Computed values

Boltzmann equation in r2SCAN+U, with La's mass set to 52 predicts that orthorhombic lanthanum chromite (temperature: 600, mass of: La, mass: 52.0) (remark: without scattering by spins) has a κ_l,avg (600 K, BTE, r2SCAN+U, mass of one element modified) of 3.92 W/m·K, a phonon thermal conductivity κ_ph in the best heat-conducting direction at 600 K with the mass of one atomic species altered (Boltzmann transport, r2SCAN with a Hubbard U correction) of 4.41 W/m·K, a lattice thermal conductivity along the least conductive direction at 600 K (BTE, r2SCAN+U, atomic mass of one element modified) of 3.36 W/m·K, a r²SCAN+U Boltzmann-transport phonon thermal conductivity anisotropy factor (maximum/minimum) at 600 K with one element's atomic mass altered of 1.31, a r2SCAN+U BTE mean phonon thermal conductivity κ_ph at 600 K with no isotope disorder and the mass of one element substituted of 3.92 W/m·K and a κ_L along a at 600 K (r2SCAN+U BTE, one element's mass changed) of 3.99 W/m·K.